Q: What does PBE+D3(BJ) give for intermetallic InSn3 (I4/mmm) (remark: doubtful)?
A: The energy of mixing from In and Sn in the I4/mmm structure is -2.580 meV/atom.